Sr₄PtAu [P4/mmm, no. 123] by MACE-MPA-0 (machine-learned potential) → volume 35.7 Å³ per atom
Lu2BiSbO6 [R3], +0.5% biaxial strain in the (0001) plane by SCAN0 → computed band gap 4.98 eV
VPt₂Al [Fm3̄m, no. 225] by r²SCAN+rVV10 → formation energy -0.70 eV per atom
BaMg₂SeS₂ [Immm, no. 71] by GLLB-SC → hole mass (harmonic mean over directions) 0.542 m_e
CsRb₂As [Fm3̄m, no. 225] by GGA-PBEsol → bulk modulus 14 GPa
Ca₃SeSi₂C [Cmmm, no. 65] by TM → volume 27.0 Å³ per atom
AuCuHgSiS₄ [I4̄, no. 82] by HISS+SOC → computed band gap 1.71 eV
ScCo₂Al [Fm3̄m, no. 225], lattice parameters set to ScCo₂Sn values by PET-OMat-S (machine-learned potential) → lowest optical phonon at the zone centre (negative if imaginary) 162.1 cm⁻¹
ScAuIn₅ [P4/mmm, no. 123] by PET-OMAD-S (machine-learned potential) → formation energy -0.25 eV per atom
Ti₃InN₂ [P6₃/mmc, no. 194] by SevenNet-l3i5 (machine-learned potential) → formation energy -1.34 eV per atom
RhPt5 [Cmmm], +3% biaxial strain in the (010) plane by GGA-PBEsol → lowest optical phonon at the zone centre (negative if imaginary) 101.2 cm⁻¹
InGa₃P₄ [Pmm2, no. 25] by GGA-PBEsol (remark: without LO-TO splitting) → highest zone-center phonon 376 cm⁻¹